[r²SCAN on HSE06 geometries] theta-Al2O3, V_Al defect, charge -1, spin 1, on the Al site with 4 O at a mean 1.77 Å, about C2h symmetry, nucleus: Al with 6 O at 1.89 to 1.96 Å, part of the defect, 3.61 Å from the atom with the most spin: aluminum-27 nuclear quadrupole coupling eQV_zz/h = 6.26 MHz, site spin magnetisation (Voronoi-cell integration) = -0.001 electrons